Within HSE06, vysotskite (PdS) (+2.4% [100] uniaxial strain) is found to have a calculated minimum vertical band gap of 1.073 eV, an E_strained − E_unstrained of 3.442 meV atom⁻¹ and a stress along the uniaxial loading direction (positive for tension) of 2.761 GPa. Experimentally, PdS (P42/m) has a band gap of 1.6 eV (approximate, n-type).
Ag2InGaSeTe3 (space group Cm) (Cm order with 67% unlike pairs) was studied in PBEsol, where its V/N equals 29.9 A^3/atom.
Within EAM (force field), CoNi₆Pd (space group P6̄m2, hexagonal) is found to have a V/N of 11.6 A^3/atom.
In₂Ir (space group Fddd, orthorhombic) (-2.25% [100] uniaxial strain) was studied in MACE-MPA-0 (machine-learned potential), where its E_strained − E_unstrained equals 4.407 meV atom⁻¹ and its stress along the uniaxial loading direction (positive for tension) equals -3.142 GPa.
Within HSE06, Ba₃FeO₉Sn₂ (space group P3̄m1, trigonal) (pressure: 10 GPa) is found to have a net magnetization of 0.27 μB per atom.
Within rVV10, C₂H₁₈CdN₂O₁₂S₂ (space group P1̄, triclinic) ((001) biaxial strain, ε = +0.8%) is found to have an E_strained − E_unstrained of 0.293 meV atom⁻¹ and a half-trace of the in-plane stress tensor (compression negative) of 0.467 GPa.
Within r²SCAN, Mg₂S₂TeZn (space group P3m1, trigonal) is found to have an E_f of -1.07 eV atom⁻¹.
Within HSE06, chalcopyrite CdP₂Si ((001) biaxial strain, ε = +0.75%) is found to have a calculated minimum vertical band gap of 1.943 eV, a hole eff. mass (directional harmonic avg.) of 0.294 m0, an E_strained − E_unstrained of 0.792 meV atom⁻¹ and a half-trace of the in-plane stress tensor (compression negative) of 0.789 GPa. In the lab, unstrained CdP2Si (chalcopyrite, I-42d) shows a smallest direct gap of 2.75 eV (300 K, electroreflectance) and a hole mass of 0.7 m_e.
Within EAM (force field), TiPdPb (space group F-43m) is found to have a V/N of 23.6 A^3/atom.
Within rev-vdW-DF2, S₂Se₄Te₂VW₃ (space group P3m1, trigonal) is found to have a V/N of 20.8 A^3/atom.
Within HSE06, Al₃BInSb₅ (space group R3m, rhombohedral) is found to have a calculated bandgap energy of 0.00 eV.
Within PET-OMAD-S (machine-learned potential), AsGaInP (space group Pmm2, orthorhombic) ((001) biaxial strain, ε = -1.6%) is found to have an E_strained − E_unstrained of 3.504 meV atom⁻¹ and a half-trace of the in-plane stress tensor (compression negative) of -1.490 GPa.
AlGaInP₃ (space group P3m1, trigonal) was studied in PBE0, where its calculated bandgap energy equals 2.58 eV.
Within PBEsol, CuCNTe (space group P63mc) (remark: without LO-TO splitting) is found to have a highest phonon wavenumber at q = 0 (without LO–TO splitting) of 2168 cm^-1.
Within PBEsol+SOC, PuRuB4 (space group Cmmm) (remark: not the ground state) is found to have a DOS within ~0.4 eV of EF of 0.846 states/eV per atom, a highest spin moment of any atom of 3.921 μ_B and a maximum magnitude of the site-projected orbital moment of 2.091 μ_B.
CaMnO₂ (space group P4/mmm, tetragonal) was studied in r²SCAN (remark: not the ground state), where its DOS within ~0.2 eV of EF equals 0.185 states/eV per atom, its average band velocity magnitude at EF equals 5.364 10⁵ m/s, its near-EF spin polarization equals 13.26 % and its highest spin moment of any atom equals 3.507 μ_B.